Computed values

[DD-PBE0 on HSE06 geometries] ordered Hf0.5Zr0.5O2 (Pc), Si–Sr complex (Si_Hf–Sr_Hf), polar orthorhombic phase, Hf and Zr in alternate (001) planes, charge -1, spin 1/2, about C1 symmetry, nucleus: O with 1 O at 2.07 Å, 1 Hf at 2.14 Å and 2 Zr at 2.15 to 2.27 Å, with the most spin (remark: this charge is never the stable one): a_iso(¹⁷O) = -75.2 MHz, ¹⁷O anisotropic hfi parameter (A∥ − a)/2 = -93.7 MHz, ¹⁷O quadrupole coupling constant = -9.42 MHz, spin density integrated over the atom's Voronoi cell = 0.587 electrons
[PBEsol on HSE06 geometries] alpha-Al2O3 (R-3c), Si–Si complex (Si_Al–Si_Al), charge -1, spin 1/2, about C3 symmetry, nucleus: O with 1 Si at 1.79 Å and 3 Al at 1.85 to 2.03 Å, 1.79 Å from the atom with the most spin, mean of 3 alike (remark: this charge is never the stable one): a_iso(¹⁷O) = -66.1 MHz, ¹⁷O anisotropic hfi parameter (A∥ − a)/2 = -10.4 MHz, ¹⁷O quadrupole coupling constant = 1.81 MHz, spin density integrated over the atom's Voronoi cell = 0.069 electrons
[HSE06] ferroelectric orthorhombic HfO2, O–O complex (O_i–O_i), charge +1, spin 1/2, about C1 symmetry, nucleus: O with 1 O at 1.32 Å and 3 Hf at 2.15 to 2.80 Å, part of the defect, 1.32 Å from the atom with the most spin (remark: this charge is never the stable one; the electron may be partly the host's own): a_iso(¹⁷O) = -30.5 MHz, ¹⁷O anisotropic hfi parameter (A∥ − a)/2 = -59.0 MHz, ¹⁷O quadrupole coupling constant = -15.0 MHz, ηQ = 0.53, spin density integrated over the atom's Voronoi cell = 0.319 electrons, l = 0 projected spin population in the atom's PAW sphere = 0.005 electrons